unfunctionalized RuAl(110), ordered monolayer of the carboxylic acid C11H5F17O2 (R-COOH → RCOO* + ½ H2, R = 1H,1H,2H,2H-perfluorodecyl), 3.19 molecules per nm², 2 per cell by optB88-vdW on rev-vdW-DF2 geometries (remark: this kind of calculation missed its lab check; r2SCAN+rVV10's magnetism here may be an artefact; such changes were mostly too negative; noisy by about 0.05 eV) => work function change upon coating 0.94 eV